Q: What does PET-MAD-S 1.6 (machine-learned potential) give for HgCa3F8 in #221?
A: The shear modulus (Hill average) is 36.15 GPa, the Young's modulus (Hill average) is 95.38 GPa, the highest zone-centre vibration of the computed cell is 387.7 cm⁻¹, the energy of mixing from CaF2 and HgF2 in the Fm-3m structure is -3.104 meV/atom, the Poisson's ratio (Hill average) is 0.319 and the longitudinal speed of sound in a polycrystal is 5.343 km/s.

Task: estimate the MACE-MPA-0 (machine-learned potential) result for Mo4Nb3 in #160 (remark: without LO-TO splitting).
Answer: top optical phonon 249 cm-1

Q: What does GW (G0W0@r2SCAN) give for Sr2CaSb2 in #164?
A: The calculated band gap is 1.23 eV.

Q: What does MS1 give for Pt2Te2SeS in Pm?
A: The energy of formation is -0.37 eV/atom.

Q: What does DFT (PBEsol) give for Pd3NiCo4Si4 in #121 (remark: without LO-TO splitting)?
A: The top optical phonon is 444 cm-1.

Task: estimate the r2SCAN meta-GGA result for Rh2CuAl in I4/mmm (on the lattice of Pt2CuAl).
Answer: density of states within about 0.2 eV of the Fermi level 0.987 states/eV per atom and mean Fermi velocity 3.613 10⁵ m/s

Task: estimate the HSE06 hybrid DFT result for AgK2F3 in #71.
Answer: calculated band gap 4.12 eV

Task: estimate the r2SCAN meta-GGA result for MgSrAsCl in #160.
Answer: energy of formation -1.61 eV/atom

Q: What does HSE06 hybrid DFT give for dinickel boride in #140 (remark: without LO-TO splitting)?
A: The top optical phonon is 459 cm-1.

Q: What does MACE-MPA-0 (machine-learned potential) give for Zr3HfO in #221 (remark: without LO-TO splitting)?
A: The top optical phonon is 376 cm-1.

Q: What does r2SCAN meta-GGA give for Ni2FeMgC in #123 (remark: doubtful)?
A: The lowest optical phonon at the zone centre (negative if imaginary) is 154.7 cm⁻¹.

Task: estimate the PET-OMAD-S (machine-learned potential) result for ZnMgO2 in #65 (+0.75% biaxial strain parallel to (001)).
Answer: energy relative to the unstrained cell 0.539 meV/atom and mean in-plane stress, positive in tension 0.935 GPa

When Rh2FeSb (phase not stated) is measured, the saturation moment per atom is 0.7 μB (77 K, in 7 kOe).
Task: estimate the WC result for tetragonal Heusler Rh2FeSb.
Answer: net moment 0.82 μB/atom

Task: estimate the r2SCAN meta-GGA result for titanium monosulphide in #194 (-2.4% (10-10) biaxial strain, out-of-plane dimension fixed) (remark: without LO-TO splitting).
Answer: top optical phonon 383 cm-1

Q: What does AM05 give for GaZnHfMg in #47 (+1.5% biaxial strain parallel to (010))?
A: The density of states within about 0.2 eV of the Fermi level is 0.339 states/eV per atom, the mean Fermi velocity is 6.264 10⁵ m/s, the energy relative to the unstrained cell is 4.134 meV/atom and the mean in-plane stress, positive in tension is 2.564 GPa.

Q: What does rVV10 give for HgGeS in #156 (-1.2% biaxial strain parallel to (0001))?
A: The energy relative to the unstrained cell is 1.132 meV/atom and the mean in-plane stress, positive in tension is -0.594 GPa.